Simulation summary

formula	symmetry	method	remark	formation energy [eV/atom]
MnCr2Se4	P-1, No. 2	GGA-PBEsol	-	-0.46
CdInGaSe2Te2	C2, No. 5	SOGGA11	doubtful: it includes the strain energy of another functional's geometry	-0.38